[LAK with a full core hole on r2SCAN geometries] amorphous In-Ga oxide (In:Ga = 1:5), O atom (neighbours Ga at 1.83 Å (which has 4 O), Ga at 1.86 Å (4 O), In at 2.15 Å (6 O)), defect-free, quenched sample 6, 1 eV broadening, energy scale calibrated to ZnO's measured peak (remark: such values missed their lab check; a learned potential made the glass): onset of the O K-edge absorption (where the cross-section reaches 0.25 Mb) = 532.75 eV, centroid of the O K-edge absorption (over 528 to 548 eV) = 538.73 eV, peak energy of the O K-edge absorption (1st of 4 peaks) = 534.6 eV, peak energy of the O K-edge absorption (2nd of 4 peaks) = 537.1 eV, peak energy of the O K-edge absorption (3rd of 4 peaks) = 540.6 eV, peak energy of the O K-edge absorption (4th of 4 peaks) = 547.3 eV
[r2SCAN with a full core hole] a-InZnO (In:Zn = 1:1), O atom (neighbours Zn at 2.05 Å (which has 4 O), In at 2.12 Å (6 O), In at 2.15 Å (5 O), In at 2.31 Å (7 O)), defect-free, melt-quenched sample 7, broadened by 1 eV, energy scale aligned to the experimental peak of ZnO (remark: such values missed their lab check; a learned potential made the glass): onset of the O K-edge absorption (where the cross-section reaches 0.25 Mb) = 531.51 eV, centroid of the O K-edge absorption (over 528 to 548 eV) = 538.41 eV, peak energy of the O K-edge absorption (1st of 3 peaks) = 533.2 eV, peak energy of the O K-edge absorption (2nd of 3 peaks) = 536.5 eV, peak energy of the O K-edge absorption (3rd of 3 peaks) = 546.5 eV
[LAK with a full core hole on r2SCAN geometries] a-InZnO (In:Zn = 1:2), O atom (neighbours In at 2.12 Å (which has 6 O), In at 2.18 Å (6 O), Zn at 2.20 Å (5 O), In at 2.28 Å (5 O)), defect-free, melt-quenched sample 6, broadened by 1 eV, energy scale aligned to the experimental peak of ZnO (remark: such values missed their lab check; a learned potential made the glass): onset of the O K-edge absorption (where the cross-section reaches 0.25 Mb) = 531.21 eV, centroid of the O K-edge absorption (over 528 to 548 eV) = 538.39 eV, peak energy of the O K-edge absorption (1st of 4 peaks) = 532.7 eV, peak energy of the O K-edge absorption (2nd of 4 peaks) = 535.9 eV, peak energy of the O K-edge absorption (3rd of 4 peaks) = 540.6 eV, peak energy of the O K-edge absorption (4th of 4 peaks) = 545.9 eV
[r2SCAN with half a core hole] melt-quenched amorphous InGaZnO4 (quench rate 270 K/ps), O atom (neighbours Ga at 1.84 Å (which has 4 O), Ga at 1.91 Å (5 O), Zn at 2.02 Å (5 O)), defect-free, melt-quenched sample 5, broadened by 1 eV, energy scale aligned to the experimental peak of ZnO (remark: such values missed their lab check; a learned potential made the glass): onset of the O K-edge absorption (where the cross-section reaches 0.25 Mb) = 532.29 eV, centroid of the O K-edge absorption (over 528 to 548 eV) = 539.34 eV, peak energy of the O K-edge absorption (1st of 3 peaks) = 535.6 eV, peak energy of the O K-edge absorption (2nd of 3 peaks) = 539.5 eV, peak energy of the O K-edge absorption (3rd of 3 peaks) = 545.4 eV
[r2SCAN with half a core hole] amorphous In-Ga-Zn oxide (In:Ga:Zn = 10:1:1), O atom (neighbours In at 2.07 Å (which has 5 O), In at 2.18 Å (6 O), In at 2.18 Å (6 O); 1.93 Å from the defect) at an O vacancy (charge +2; the missing O was bonded to 4 In; nearest metals In at 2.1 Å, In at 2.2 Å, In at 2.5 Å, In at 2.7 Å and In at 3.0 Å), 1 eV broadening, energy scale calibrated to ZnO's measured peak (remark: such values missed their lab check; a learned potential made the glass; includes a lasting rearrangement of the glass): onset of the O K-edge absorption (where the cross-section reaches 0.25 Mb) = 530.90 eV, centroid of the O K-edge absorption (over 528 to 548 eV) = 538.41 eV, peak energy of the O K-edge absorption (1st of 4 peaks) = 533.0 eV, peak energy of the O K-edge absorption (2nd of 4 peaks) = 536.4 eV, peak energy of the O K-edge absorption (3rd of 4 peaks) = 539.8 eV, peak energy of the O K-edge absorption (4th of 4 peaks) = 544.3 eV
[r2SCAN with half a core hole] amorphous In-Ga-Zn oxide (In:Ga:Zn = 3:2:1), O atom (neighbours Ga at 1.84 Å (which has 4 O), Zn at 1.89 Å (5 O), In at 2.00 Å (5 O)), defect-free, quenched sample 1, 1 eV broadening, energy scale calibrated to ZnO's measured peak (remark: such values missed their lab check; a learned potential made the glass): onset of the O K-edge absorption (where the cross-section reaches 0.25 Mb) = 532.25 eV, centroid of the O K-edge absorption (over 528 to 548 eV) = 539.10 eV, peak energy of the O K-edge absorption (1st of 3 peaks) = 537.9 eV, peak energy of the O K-edge absorption (2nd of 3 peaks) = 542.0 eV, peak energy of the O K-edge absorption (3rd of 3 peaks) = 544.0 eV
[LAK with a full core hole on r2SCAN geometries] amorphous In-Ga-Zn oxide (In:Ga:Zn = 1:3:6), O atom (neighbours Ga at 1.96 Å (which has 4 O), Ga at 1.98 Å (4 O), Zn at 1.98 Å (4 O), Zn at 2.24 Å (4 O); 2.81 Å from the defect) at an O vacancy (charge +2; the missing O was bonded to 2 Ga and 2 Zn; nearest metals Zn at 2.1 Å, Ga at 2.5 Å, Zn at 2.5 Å, Ga at 3.3 Å and Ga at 3.3 Å), 1 eV broadening, energy scale calibrated to ZnO's measured peak (remark: such values missed their lab check; a learned potential made the glass; includes a lasting rearrangement of the glass): onset of the O K-edge absorption (where the cross-section reaches 0.25 Mb) = 532.30 eV, centroid of the O K-edge absorption (over 528 to 548 eV) = 538.45 eV, peak energy of the O K-edge absorption (1st of 3 peaks) = 534.0 eV, peak energy of the O K-edge absorption (2nd of 3 peaks) = 537.5 eV, peak energy of the O K-edge absorption (3rd of 3 peaks) = 545.5 eV
[r2SCAN with half a core hole] a-InGaO (In:Ga = 3:1), O atom (neighbours Ga at 1.82 Å (which has 5 O), Ga at 1.96 Å (6 O), In at 2.13 Å (6 O), In at 2.38 Å (6 O)), defect-free, melt-quenched sample 8, broadened by 1 eV, energy scale aligned to the experimental peak of ZnO (remark: such values missed their lab check; a learned potential made the glass): onset of the O K-edge absorption (where the cross-section reaches 0.25 Mb) = 532.58 eV, centroid of the O K-edge absorption (over 528 to 548 eV) = 539.26 eV, peak energy of the O K-edge absorption (1st of 3 peaks) = 534.8 eV, peak energy of the O K-edge absorption (2nd of 3 peaks) = 537.7 eV, peak energy of the O K-edge absorption (3rd of 3 peaks) = 541.4 eV
[r2SCAN with a full core hole] amorphous In-Ga-Zn oxide (In:Ga:Zn = 1:1:2), O atom (neighbours Zn at 1.86 Å (which has 4 O), Zn at 1.99 Å (4 O), Zn at 2.01 Å (4 O), Zn at 2.18 Å (5 O)), defect-free, quenched sample 6, 1 eV broadening, energy scale calibrated to ZnO's measured peak (remark: such values missed their lab check; a learned potential made the glass): onset of the O K-edge absorption (where the cross-section reaches 0.25 Mb) = 531.92 eV, centroid of the O K-edge absorption (over 528 to 548 eV) = 538.76 eV, peak energy of the O K-edge absorption (1st of 3 peaks) = 534.1 eV, peak energy of the O K-edge absorption (2nd of 3 peaks) = 540.3 eV, peak energy of the O K-edge absorption (3rd of 3 peaks) = 545.5 eV
[r2SCAN with a full core hole] a-GaZnO (Ga:Zn = 1:5), O atom (neighbours Ga at 1.81 Å (which has 4 O), Zn at 1.95 Å (4 O), Zn at 1.95 Å (4 O); 3.22 Å from the defect) at an O vacancy (charge 0; the missing O was bonded to 1 Ga and 3 Zn; nearest metals Zn at 1.4 Å, Zn at 1.8 Å, Zn at 1.9 Å, Ga at 3.0 Å and Zn at 3.4 Å), convolved with a 1 eV broadening function, energies calibrated on the observed peak of ZnO (remark: such values missed their lab check; a learned potential made the glass; includes a lasting rearrangement of the glass): onset of the O K-edge absorption (where the cross-section reaches 0.25 Mb) = 531.95 eV, centroid of the O K-edge absorption (over 528 to 548 eV) = 538.62 eV, peak energy of the O K-edge absorption (1st of 3 peaks) = 534.4 eV, peak energy of the O K-edge absorption (2nd of 3 peaks) = 537.8 eV, peak energy of the O K-edge absorption (3rd of 3 peaks) = 542.9 eV
[r2SCAN with half a core hole] amorphous Ga-Zn oxide (Ga:Zn = 1:1), O atom (neighbours Ga at 1.80 Å (which has 4 O), Zn at 1.88 Å (4 O), Zn at 2.03 Å (4 O)), defect-free, quenched sample 2, 1 eV broadening, energy scale calibrated to ZnO's measured peak (remark: such values missed their lab check; a learned potential made the glass): onset of the O K-edge absorption (where the cross-section reaches 0.25 Mb) = 532.01 eV, centroid of the O K-edge absorption (over 528 to 548 eV) = 539.01 eV, peak energy of the O K-edge absorption (1st of 3 peaks) = 537.3 eV, peak energy of the O K-edge absorption (2nd of 3 peaks) = 541.1 eV, peak energy of the O K-edge absorption (3rd of 3 peaks) = 544.6 eV
[LAK with a full core hole on r2SCAN geometries] amorphous Ga2O3, O atom (neighbours Ga at 1.88 Å (which has 5 O), Ga at 1.89 Å (4 O), Ga at 1.95 Å (4 O); 2.91 Å from the defect) at an O vacancy (charge 0; the missing O was bonded to 3 Ga; nearest metals Ga at 2.1 Å, Ga at 2.1 Å, Ga at 2.3 Å, Ga at 3.0 Å and Ga at 3.2 Å), 1 eV broadening, energy scale calibrated to ZnO's measured peak (remark: such values missed their lab check; a learned potential made the glass): onset of the O K-edge absorption (where the cross-section reaches 0.25 Mb) = 533.27 eV, centroid of the O K-edge absorption (over 528 to 548 eV) = 538.49 eV, peak energy of the O K-edge absorption (1st of 2 peaks) = 535.7 eV, peak energy of the O K-edge absorption (2nd of 2 peaks) = 543.0 eV
[LAK with a full core hole on r2SCAN geometries] a-In–Ga–Zn–O with cation ratio In:Ga:Zn = 2:3:1, O atom (neighbours Ga at 1.81 Å (which has 4 O), Ga at 1.92 Å (5 O), In at 2.12 Å (6 O)), defect-free, melt-quenched sample 1, broadened by 1 eV, energy scale aligned to the experimental peak of ZnO (remark: such values missed their lab check; a learned potential made the glass): onset of the O K-edge absorption (where the cross-section reaches 0.25 Mb) = 532.46 eV, centroid of the O K-edge absorption (over 528 to 548 eV) = 538.69 eV, peak energy of the O K-edge absorption (1st of 4 peaks) = 534.0 eV, peak energy of the O K-edge absorption (2nd of 4 peaks) = 536.9 eV, peak energy of the O K-edge absorption (3rd of 4 peaks) = 544.4 eV, peak energy of the O K-edge absorption (4th of 4 peaks) = 547.1 eV
[LAK with a full core hole on r2SCAN geometries] amorphous Ga-Zn oxide (Ga:Zn = 2:1), O atom (of a hydroxyl; neighbours Ga at 1.91 Å (which has 5 O), Zn at 1.93 Å (4 O); H at 0.984 Å; 0.98 Å from the defect) at interstitial H (charge +1; as a hydroxyl; nearest metals Ga at 2.4 Å, Ga at 2.5 Å, Zn at 2.5 Å, Ga at 2.6 Å and Ga at 3.4 Å), 1 eV broadening, energy scale calibrated to ZnO's measured peak (remark: such values missed their lab check; a learned potential made the glass; includes a lasting rearrangement of the glass): onset of the O K-edge absorption (where the cross-section reaches 0.25 Mb) = 533.90 eV, centroid of the O K-edge absorption (over 528 to 548 eV) = 539.97 eV, peak energy of the O K-edge absorption (1st of 4 peaks) = 537.3 eV, peak energy of the O K-edge absorption (2nd of 4 peaks) = 540.5 eV, peak energy of the O K-edge absorption (3rd of 4 peaks) = 542.8 eV, peak energy of the O K-edge absorption (4th of 4 peaks) = 546.6 eV
[r2SCAN with a full core hole] amorphous Ga-Zn oxide (Ga:Zn = 5:1), O atom (neighbours Ga at 1.90 Å (which has 4 O), Ga at 1.95 Å (5 O), Ga at 2.01 Å (5 O), Zn at 2.03 Å (5 O)), defect-free, quenched sample 1, 1 eV broadening, energy scale calibrated to ZnO's measured peak (remark: such values missed their lab check; a learned potential made the glass): onset of the O K-edge absorption (where the cross-section reaches 0.25 Mb) = 533.42 eV, centroid of the O K-edge absorption (over 528 to 548 eV) = 539.04 eV, peak energy of the O K-edge absorption (1st of 3 peaks) = 535.1 eV, peak energy of the O K-edge absorption (2nd of 3 peaks) = 537.5 eV, peak energy of the O K-edge absorption (3rd of 3 peaks) = 540.8 eV
[r2SCAN with half a core hole] a-In–Ga–Zn–O with cation ratio In:Ga:Zn = 2:2:1, O atom (neighbours Ga at 1.82 Å (which has 4 O), Ga at 2.06 Å (5 O), Zn at 2.06 Å (4 O), In at 2.25 Å (6 O)), defect-free, melt-quenched sample 7, broadened by 1 eV, energy scale aligned to the experimental peak of ZnO (remark: such values missed their lab check; a learned potential made the glass): onset of the O K-edge absorption (where the cross-section reaches 0.25 Mb) = 532.40 eV, centroid of the O K-edge absorption (over 528 to 548 eV) = 539.28 eV, peak energy of the O K-edge absorption (1st of 4 peaks) = 534.8 eV, peak energy of the O K-edge absorption (2nd of 4 peaks) = 539.2 eV, peak energy of the O K-edge absorption (3rd of 4 peaks) = 541.6 eV, peak energy of the O K-edge absorption (4th of 4 peaks) = 545.2 eV
[LAK with a full core hole on r2SCAN geometries] a-In–Ga–Zn–O with cation ratio In:Ga:Zn = 1:3:2, O atom (neighbours Ga at 1.81 Å (which has 4 O), Zn at 1.95 Å (4 O), In at 2.11 Å (5 O)), defect-free, melt-quenched sample 7, broadened by 1 eV, energy scale aligned to the experimental peak of ZnO (remark: such values missed their lab check; a learned potential made the glass): onset of the O K-edge absorption (where the cross-section reaches 0.25 Mb) = 531.86 eV, centroid of the O K-edge absorption (over 528 to 548 eV) = 538.51 eV, peak energy of the O K-edge absorption (1st of 3 peaks) = 533.4 eV, peak energy of the O K-edge absorption (2nd of 3 peaks) = 536.5 eV, peak energy of the O K-edge absorption (3rd of 3 peaks) = 541.9 eV
[r2SCAN with half a core hole] a-In–Ga–Zn–O with cation ratio In:Ga:Zn = 3:1:1, O atom (neighbours Zn at 1.89 Å (which has 4 O), In at 2.03 Å (5 O), In at 2.12 Å (5 O)), defect-free, melt-quenched sample 5, broadened by 1 eV, energy scale aligned to the experimental peak of ZnO (remark: such values missed their lab check; a learned potential made the glass): onset of the O K-edge absorption (where the cross-section reaches 0.25 Mb) = 531.26 eV, centroid of the O K-edge absorption (over 528 to 548 eV) = 538.68 eV, peak energy of the O K-edge absorption (1st of 4 peaks) = 532.9 eV, peak energy of the O K-edge absorption (2nd of 4 peaks) = 534.7 eV, peak energy of the O K-edge absorption (3rd of 4 peaks) = 537.5 eV, peak energy of the O K-edge absorption (4th of 4 peaks) = 540.9 eV
[LAK with a full core hole on r2SCAN geometries] a-In–Ga–Zn–O with cation ratio In:Ga:Zn = 1:2:1, O atom (neighbours Ga at 1.86 Å (which has 4 O), Ga at 1.93 Å (4 O), Ga at 2.14 Å (5 O), Zn at 2.24 Å (6 O)), defect-free, melt-quenched sample 7, broadened by 1 eV, energy scale aligned to the experimental peak of ZnO (remark: such values missed their lab check; a learned potential made the glass): onset of the O K-edge absorption (where the cross-section reaches 0.25 Mb) = 532.67 eV, centroid of the O K-edge absorption (over 528 to 548 eV) = 538.51 eV, peak energy of the O K-edge absorption (1st of 2 peaks) = 534.5 eV, peak energy of the O K-edge absorption (2nd of 2 peaks) = 537.9 eV
[r2SCAN with a full core hole] a-In–Ga–Zn–O with cation ratio In:Ga:Zn = 1:4:1, O atom (neighbours Ga at 1.80 Å (which has 4 O), Ga at 1.85 Å (4 O), In at 2.31 Å (6 O)), defect-free, melt-quenched sample 6, broadened by 1 eV, energy scale aligned to the experimental peak of ZnO (remark: such values missed their lab check; a learned potential made the glass): onset of the O K-edge absorption (where the cross-section reaches 0.25 Mb) = 532.39 eV, centroid of the O K-edge absorption (over 528 to 548 eV) = 538.48 eV, peak energy of the O K-edge absorption (1st of 4 peaks) = 533.7 eV, peak energy of the O K-edge absorption (2nd of 4 peaks) = 536.1 eV, peak energy of the O K-edge absorption (3rd of 4 peaks) = 537.9 eV, peak energy of the O K-edge absorption (4th of 4 peaks) = 542.7 eV
[LAK with a full core hole on r2SCAN geometries] a-InZnO (In:Zn = 5:1), O atom (of a hydroxyl; neighbours In at 2.24 Å (which has 6 O), In at 2.27 Å (6 O), In at 2.33 Å (6 O); H at 1.007 Å; 1.01 Å from the defect) at interstitial H (charge +1; as a hydroxyl; nearest metals Zn at 2.2 Å, In at 2.5 Å, In at 2.5 Å, Zn at 2.7 Å and In at 2.8 Å), convolved with a 1 eV broadening function, energies calibrated on the observed peak of ZnO (remark: such values missed their lab check; a learned potential made the glass): onset of the O K-edge absorption (where the cross-section reaches 0.25 Mb) = 533.27 eV, centroid of the O K-edge absorption (over 528 to 548 eV) = 539.01 eV, peak energy of the O K-edge absorption (1st of 3 peaks) = 535.2 eV, peak energy of the O K-edge absorption (2nd of 3 peaks) = 537.6 eV, peak energy of the O K-edge absorption (3rd of 3 peaks) = 539.7 eV
[LAK with a full core hole on r2SCAN geometries] a-In–Ga–Zn–O with cation ratio In:Ga:Zn = 2:1:2, O atom (neighbours Ga at 1.84 Å (which has 4 O), Zn at 1.87 Å (3 O), Zn at 1.91 Å (4 O); 3.33 Å from the defect) at an O vacancy (charge 0; the missing O was bonded to 2 In and 1 Zn; nearest metals In at 1.9 Å, Zn at 2.3 Å, Zn at 2.6 Å, In at 2.7 Å and Zn at 3.2 Å), convolved with a 1 eV broadening function, energies calibrated on the observed peak of ZnO (remark: such values missed their lab check; a learned potential made the glass; it may ionize in a larger cell): onset of the O K-edge absorption (where the cross-section reaches 0.25 Mb) = 531.99 eV, centroid of the O K-edge absorption (over 528 to 548 eV) = 538.84 eV, peak energy of the O K-edge absorption (1st of 3 peaks) = 534.1 eV, peak energy of the O K-edge absorption (2nd of 3 peaks) = 537.7 eV, peak energy of the O K-edge absorption (3rd of 3 peaks) = 543.9 eV
[r2SCAN with half a core hole] a-In–Ga–Zn–O with cation ratio In:Ga:Zn = 3:1:2, O atom (neighbours Ga at 1.93 Å (which has 4 O), Zn at 1.98 Å (4 O), In at 2.27 Å (5 O), In at 2.31 Å (6 O); 2.77 Å from the defect) at an O vacancy (charge +2; the missing O was bonded to 2 In, 1 Ga and 1 Zn; nearest metals In at 1.9 Å, Ga at 2.0 Å, In at 2.6 Å, In at 2.9 Å and Zn at 3.2 Å), convolved with a 1 eV broadening function, energies calibrated on the observed peak of ZnO (remark: such values missed their lab check; a learned potential made the glass; includes a lasting rearrangement of the glass): onset of the O K-edge absorption (where the cross-section reaches 0.25 Mb) = 531.97 eV, centroid of the O K-edge absorption (over 528 to 548 eV) = 538.43 eV, peak energy of the O K-edge absorption (1st of 2 peaks) = 534.8 eV, peak energy of the O K-edge absorption (2nd of 2 peaks) = 536.4 eV
[r2SCAN with half a core hole] a-InGaO (In:Ga = 1:1), O atom (of a hydroxyl; neighbours Ga at 1.83 Å (which has 4 O), In at 2.16 Å (6 O), In at 2.26 Å (7 O); H at 1.110 Å; 1.11 Å from the defect) at interstitial H (charge +1; as a hydroxyl; nearest metals Ga at 2.4 Å, Ga at 2.5 Å, In at 2.6 Å, In at 2.6 Å and In at 2.7 Å), convolved with a 1 eV broadening function, energies calibrated on the observed peak of ZnO (remark: such values missed their lab check; a learned potential made the glass): onset of the O K-edge absorption (where the cross-section reaches 0.25 Mb) = 533.56 eV, centroid of the O K-edge absorption (over 528 to 548 eV) = 540.62 eV, peak energy of the O K-edge absorption (1st of 3 peaks) = 535.1 eV, peak energy of the O K-edge absorption (2nd of 3 peaks) = 538.2 eV, peak energy of the O K-edge absorption (3rd of 3 peaks) = 542.6 eV
[r2SCAN with a full core hole] amorphous In-Ga-Zn oxide (In:Ga:Zn = 1:1:4), O atom (neighbours Zn at 1.93 Å (which has 4 O), Zn at 1.97 Å (4 O), Zn at 2.01 Å (5 O), Zn at 2.01 Å (4 O)), defect-free, quenched sample 5, 1 eV broadening, energy scale calibrated to ZnO's measured peak (remark: such values missed their lab check; a learned potential made the glass): onset of the O K-edge absorption (where the cross-section reaches 0.25 Mb) = 531.79 eV, centroid of the O K-edge absorption (over 528 to 548 eV) = 538.95 eV, peak energy of the O K-edge absorption (1st of 3 peaks) = 533.4 eV, peak energy of the O K-edge absorption (2nd of 3 peaks) = 536.8 eV, peak energy of the O K-edge absorption (3rd of 3 peaks) = 541.7 eV
[r2SCAN with a full core hole] a-InZnO (In:Zn = 1:5), O atom (neighbours Zn at 1.97 Å (which has 4 O), Zn at 2.03 Å (5 O), In at 2.21 Å (6 O), In at 2.22 Å (6 O); 3.74 Å from the defect) at an O vacancy (charge +2; the missing O was bonded to 3 In; nearest metals In at 2.1 Å, In at 2.3 Å, In at 2.9 Å, Zn at 2.9 Å and Zn at 3.1 Å), convolved with a 1 eV broadening function, energies calibrated on the observed peak of ZnO (remark: such values missed their lab check; a learned potential made the glass; includes a lasting rearrangement of the glass): onset of the O K-edge absorption (where the cross-section reaches 0.25 Mb) = 531.59 eV, centroid of the O K-edge absorption (over 528 to 548 eV) = 538.41 eV, peak energy of the O K-edge absorption (1st of 3 peaks) = 533.7 eV, peak energy of the O K-edge absorption (2nd of 3 peaks) = 537.0 eV, peak energy of the O K-edge absorption (3rd of 3 peaks) = 539.1 eV
[LAK with a full core hole on r2SCAN geometries] a-GaZnO (Ga:Zn = 1:2), O atom (neighbours Ga at 1.86 Å (which has 4 O), Ga at 1.91 Å (3 O), Zn at 1.99 Å (4 O); 2.02 Å from the defect) at an O vacancy (charge 0; the missing O was bonded to 1 Ga and 3 Zn; nearest metals Ga at 1.4 Å, Zn at 2.0 Å, Zn at 2.4 Å, Zn at 2.5 Å and Ga at 3.4 Å), convolved with a 1 eV broadening function, energies calibrated on the observed peak of ZnO (remark: such values missed their lab check; a learned potential made the glass; includes a lasting rearrangement of the glass): onset of the O K-edge absorption (where the cross-section reaches 0.25 Mb) = 532.47 eV, centroid of the O K-edge absorption (over 528 to 548 eV) = 538.39 eV, peak energy of the O K-edge absorption (1st of 2 peaks) = 534.7 eV, peak energy of the O K-edge absorption (2nd of 2 peaks) = 545.7 eV
[r2SCAN with half a core hole] a-In–Ga–Zn–O with cation ratio In:Ga:Zn = 4:1:1, O atom (of a hydroxyl; neighbours Ga at 2.05 Å (which has 6 O), In at 2.26 Å (5 O), In at 2.34 Å (6 O); H at 0.991 Å; 0.99 Å from the defect) at interstitial H (charge +1; as a hydroxyl; nearest metals Ga at 2.7 Å, In at 2.7 Å, In at 2.8 Å, In at 2.9 Å and In at 3.0 Å), convolved with a 1 eV broadening function, energies calibrated on the observed peak of ZnO (remark: such values missed their lab check; a learned potential made the glass; includes a lasting rearrangement of the glass): onset of the O K-edge absorption (where the cross-section reaches 0.25 Mb) = 532.70 eV, centroid of the O K-edge absorption (over 528 to 548 eV) = 540.09 eV, peak energy of the O K-edge absorption (1st of 4 peaks) = 536.2 eV, peak energy of the O K-edge absorption (2nd of 4 peaks) = 538.4 eV, peak energy of the O K-edge absorption (3rd of 4 peaks) = 540.5 eV, peak energy of the O K-edge absorption (4th of 4 peaks) = 542.3 eV
[r2SCAN with a full core hole] a-InZnO (In:Zn = 2:1), O atom (neighbours In at 2.14 Å (which has 5 O), In at 2.16 Å (5 O), In at 2.30 Å (6 O), In at 2.33 Å (6 O)), defect-free, melt-quenched sample 7, broadened by 1 eV, energy scale aligned to the experimental peak of ZnO (remark: such values missed their lab check; a learned potential made the glass): onset of the O K-edge absorption (where the cross-section reaches 0.25 Mb) = 531.50 eV, centroid of the O K-edge absorption (over 528 to 548 eV) = 538.01 eV, peak energy of the O K-edge absorption (1st of 3 peaks) = 533.1 eV, peak energy of the O K-edge absorption (2nd of 3 peaks) = 537.2 eV, peak energy of the O K-edge absorption (3rd of 3 peaks) = 538.9 eV
[r2SCAN with a full core hole] amorphous In2O3 (a-In2O3), O atom (neighbours In at 2.12 Å (which has 6 O), In at 2.13 Å (5 O), In at 2.17 Å (6 O), In at 2.17 Å (6 O)), defect-free, melt-quenched sample 6, broadened by 1 eV, energy scale aligned to the experimental peak of ZnO (remark: such values missed their lab check; a learned potential made the glass): onset of the O K-edge absorption (where the cross-section reaches 0.25 Mb) = 531.99 eV, centroid of the O K-edge absorption (over 528 to 548 eV) = 538.56 eV, peak energy of the O K-edge absorption (1st of 3 peaks) = 533.5 eV, peak energy of the O K-edge absorption (2nd of 3 peaks) = 537.6 eV, peak energy of the O K-edge absorption (3rd of 3 peaks) = 539.2 eV
[r2SCAN with a full core hole] a-In–Ga–Zn–O with cation ratio In:Ga:Zn = 2:1:1, O atom (neighbours Ga at 1.82 Å (which has 4 O), In at 2.25 Å (6 O), In at 2.31 Å (6 O), In at 2.39 Å (6 O); 2.19 Å from the defect) at an O vacancy (charge +2; the missing O was bonded to 2 In and 1 Ga; nearest metals In at 2.0 Å, In at 2.3 Å, Ga at 2.5 Å, In at 3.1 Å and In at 3.4 Å), convolved with a 1 eV broadening function, energies calibrated on the observed peak of ZnO (remark: such values missed their lab check; a learned potential made the glass; includes a lasting rearrangement of the glass): onset of the O K-edge absorption (where the cross-section reaches 0.25 Mb) = 531.94 eV, centroid of the O K-edge absorption (over 528 to 548 eV) = 538.08 eV, peak energy of the O K-edge absorption (1st of 2 peaks) = 533.6 eV, peak energy of the O K-edge absorption (2nd of 2 peaks) = 538.4 eV
[r2SCAN with a full core hole] a-InGaO (In:Ga = 1:2), O atom (of a hydroxyl; neighbours Ga at 1.98 Å (which has 5 O), In at 2.16 Å (6 O), In at 2.51 Å (7 O); H at 1.002 Å; 1.0 Å from the defect) at interstitial H (charge +1; as a hydroxyl; nearest metals Ga at 2.3 Å, Ga at 2.4 Å, In at 2.5 Å, Ga at 3.0 Å and In at 3.0 Å), convolved with a 1 eV broadening function, energies calibrated on the observed peak of ZnO (remark: such values missed their lab check; a learned potential made the glass): onset of the O K-edge absorption (where the cross-section reaches 0.25 Mb) = 533.53 eV, centroid of the O K-edge absorption (over 528 to 548 eV) = 539.66 eV, peak energy of the O K-edge absorption (the only peak) = 538.6 eV